Computed values

At the harmonic transition-state theory on optB88-vdW//rev-vdW-DF2 level, the reaction Ru(EtCp)(dmpd)* + O* → Ru(cyclo[C(CH2CH3)CCHCHCH])(dmpd)* + OH* on Ru(10-15) (dmpd: 2,4-dimethylpentadienyl) (remark: the same calculation in rev-vdW-DF2 missed its lab check on barriers; the barrier may be far too high, as the path may not begin at the reactant's lowest pose) shows a log10 of the forward rate constant in s⁻¹ at 200 °C, per site at unit coverages of -3.8, a log10 of the forward rate constant in s⁻¹ at 300 °C, per site at unit coverages of -0.9, a log10 of the forward rate constant in s⁻¹ at 400 °C, per site at unit coverages of 1.1 and a 300 °C reverse rate constant per site at unit coverages, log10(k/s⁻¹) of -9.7.

According to harmonic transition-state theory on rev-vdW-DF2, the reaction Mo(PF3)6* → Mo(PF3)5* + PF3* on Mo(110) (remark: this method missed its lab check on barriers; only an estimate, as no saddle converged; a reactant or product has no intact minimum; further bonds break past the saddle) has a log10 of the forward rate constant in s⁻¹ at 200 °C of 1.8, a log10 of the forward rate constant in s⁻¹ at 300 °C of 3.6, a log10 of the forward rate constant in s⁻¹ at 400 °C of 4.9 and a log10 of the reactive sticking coefficient at 300 °C of -11.3.